Simulation summary

LDA+U gives LaS2 (P4/nmm) (on the lattice of ErS2) a DOS near E$_F$ (about ±0.2 eV) of 0.168 states/eV per atom.

revPBE predicts that Al$_3$TiO$_6$ (R3, No. 146) has a DOS near E$_F$ (about ±0.2 eV) of 0.425 states/eV per atom, an electron spin polarization in an energy window around E$_F$ of 100 % and a maximum atom-resolved spin moment of 0.775 μ_B.

r2SCAN predicts that ordered Ta$_{0.2}$Nb$_{0.8}$N (P$\bar{6}$m2, No. 187) has an atomic volume of 10.9 Å³ per atom.

PBE predicts that BaNCTeCl (P2$_1$/m, No. 11) ((100)-plane biaxial strain: -2.4%) has a distance from carbon to the furthest atom in its first coordination sphere of 1.183 Å and a perpendicular strain ε$_⊥$ along the (100) normal of 1.875 %.

PBE+D3(BJ) predicts that hexagonal VWS4 (P-6m2) has an atomic volume of 17.0 Å³ per atom.

revPBE predicts that B2 CuPd (Pm$\bar{3}$m, No. 221) (P = 6 GPa) has a mean carrier speed at the Fermi energy of 3.888 10⁵ m/s.

PBEsol predicts that Mn2PtPd (Pmmm) (+3.6% uniaxial strain along [100]) has a distance from platinum to the furthest atom in its first coordination sphere of 2.855 Å and an average lateral strain of -0.919 %.

PBEsol gives NbSrO$_3$ (Pm$\bar{3}$m, No. 221) (remark: without LO-TO splitting) a highest phonon wavenumber at q = 0 (without LO–TO splitting) of 618 1/cm.